tetragonal AgHfSiAs (space group #129) | PBEsol | volume: 17.2 Å³ per atom